Sr5PbP2 in I4/mcm was studied in DFT-HSE06, where its calculated band gap with SOC equals 0.00 eV.